| formula | symmetry | case | theory | result |
|---|---|---|---|---|
| ZnSbO2F | P21 | - | HSE06+D3 | calculated least direct gap 4.29 eV; density 5.15 g/cm³; energy above competing phases 73 meV/atom |
| antifluorite Rb2Te | Fm-3m | - | an optimally tuned hybrid (PBE-based) | tuned share of exact exchange at short range 45.4 %; spread of the Wannier function that it's tuned on 3.23 Å² |
| HfIr3 | Pm-3m | - | r2SCAN meta-GGA | density 20.47 g/cm³; cohesive energy 7.78 eV/atom; states at Fermi level 0.66 per eV per atom |
| intermetallic V3Sn | Cmcm | non-spin-polarized | r2SCAN meta-GGA | density 7.36 g/cm³; cohesive energy 4.39 eV/atom; states at Fermi level 0.813 per eV per atom |
| LaCuSeS | P21/c | - | HSE06 hybrid DFT | calculated least direct gap 1.64 eV |
| intermetallic YRh2Sn | Fm-3m | - | r2SCAN meta-GGA | bulk modulus 146 GPa |
| Ba3CdIn2O5S2 | I-4m2 | - | r2SCAN meta-GGA | calculated band gap 1.7 eV |
| RbNbN2 | R-3m | - | DFT (PBE) | energy of formation -0.6 eV per atom |